At the r²SCAN level, KPtF6 [R-3] shows a platinum site moment of 0.36 Bohr magnetons and a fluorine site moment of 0.08 Bohr magnetons.
At the r2SCAN+rVV10 level, CeCu3Cl8 [C2/m] shows a cerium site moment of -0.68 Bohr magnetons.
According to r²SCAN, TaNi7Pt4 [P-1] has a tantalum site moment of -0.11 Bohr magnetons.
According to r²SCAN, EuNaS$_{2}$ [R$\bar{3}$m] has a europium site moment of 6.32 Bohr magnetons and a sulfur site moment of -0.18 Bohr magnetons.
According to r²SCAN, EuIrP [P2$_{1}$3] has a europium site moment of 6.72 Bohr magnetons and an iridium site moment of -0.05 Bohr magnetons.
At the r²SCAN level, Li3YNp2Se6 [C2/m] shows a neptunium site moment of 3.71 Bohr magnetons.
At the r²SCAN level, Al$_{5}$MoTi$_{6}$ [Cmmm] shows a molybdenum site moment of -0.04 Bohr magnetons.
At the r²SCAN level, MnNbTaW [F$\bar{4}$3m] shows a tantalum site moment of -0.27 Bohr magnetons, a niobium site moment of -0.31 Bohr magnetons, a tungsten site moment of 0.15 Bohr magnetons and a manganese site moment of 1.40 Bohr magnetons.
According to r2SCAN+U, Br$_{6}$Fr$_{3}$U [P2$_{1}$/c] has a uranium site moment of 2.79 Bohr magnetons.
At the r2SCAN+rVV10 level, K$_{3}$NaSe$_{6}$U$_{2}$ [C2/m] shows a uranium site moment of 2.05 Bohr magnetons.
At the r²SCAN level, MoV$_{11}$ [Immm] shows a molybdenum site moment of -0.07 Bohr magnetons.
At the r²SCAN level, Li3Mn2NpS6 [C2/m] shows a manganese site moment of 4.11 Bohr magnetons and a neptunium site moment of 2.98 Bohr magnetons.
According to r²SCAN, CaCeReH6 [F-43m] has a cerium site moment of 0.96 Bohr magnetons.
At the r2SCAN+rVV10 level, CaCe$_{3}$K$_{4}$S$_{8}$ [R$\bar{3}$m] shows a cerium site moment of 0.71 Bohr magnetons.
According to r²SCAN, Al$_{3}$Fe$_{8}$Nb [P3m1] has a niobium site moment of -0.80 Bohr magnetons.
At the r2SCAN+U level, O$_{11}$U$_{2}$Y$_{4}$ [C2] shows a uranium site moment of 0.90 Bohr magnetons.
According to r2SCAN+rVV10, In$_{2}$Pa$_{2}$S$_{5}$ [Cmce] has a protactinium site moment of 0.77 Bohr magnetons.
According to r2SCAN+U, CuAl$_{6}$(PO$_{4}$)$_{4}$(OH)$_{8}$·4H$_{2}$O [P$\bar{1}$] has a copper site moment of 0.72 Bohr magnetons.
At the r²SCAN level, AcLiN$_{4}$Pu$_{2}$ [Cmcm] shows a plutonium site moment of 3.62 Bohr magnetons.
At the r2SCAN+U level, CrMoO$_{4}$ [Cmmm] shows a chromium site moment of 2.43 Bohr magnetons and a molybdenum site moment of 0.65 Bohr magnetons.
According to r²SCAN, GeMn$_{3}$ [Pmmn] has a germanium site moment of -0.06 Bohr magnetons.
At the r²SCAN level, BrEu$_{2}$H$_{3}$ [P$\bar{3}$m1] shows a europium site moment of 6.66 Bohr magnetons.
At the r2SCAN+rVV10 level, MnSTe [P3m1] shows a manganese site moment of 3.37 Bohr magnetons, a tellurium site moment of -0.26 Bohr magnetons and a sulfur site moment of -0.09 Bohr magnetons.
At the r2SCAN+rVV10 level, S$_{2}$SeTlU [Pmmn] shows a uranium site moment of 1.27 Bohr magnetons, a selenium site moment of -0.11 Bohr magnetons and a sulfur site moment of -0.10 Bohr magnetons.
According to r2SCAN+U+rVV10, CrI$_{4}$Mn [C2/m] has a manganese site moment of 4.58 Bohr magnetons and a chromium site moment of -3.73 Bohr magnetons.
At the r²SCAN level, Fe$_{4}$Pd$_{15}$V [P4/mmm] shows a vanadium site moment of 1.57 Bohr magnetons.
At the r2SCAN+rVV10 level, Cl$_{4}$EuRa [P4/mmm] shows a europium site moment of 6.91 Bohr magnetons.
At the r²SCAN level, NiPd$_{5}$Pt$_{6}$ [Immm] shows a nickel site moment of 1.22 Bohr magnetons.
According to r²SCAN, FeInZr$_{2}$ [P4/mmm] has a zirconium site moment of -0.34 Bohr magnetons, an iron site moment of 2.06 Bohr magnetons and an indium site moment of 0.03 Bohr magnetons.
At the r2SCAN+U level, Na$_{4}$CoTeO$_{6}$ [#13] shows a cobalt site moment of 2.61 Bohr magnetons.
At the r²SCAN level, GaNi$_{6}$Pt [P$\bar{6}$m2] shows a platinum site moment of 0.34 Bohr magnetons.
At the r²SCAN level, Co$_{2}$InY$_{3}$ [P4/mmm] shows a cobalt site moment of 1.52 Bohr magnetons.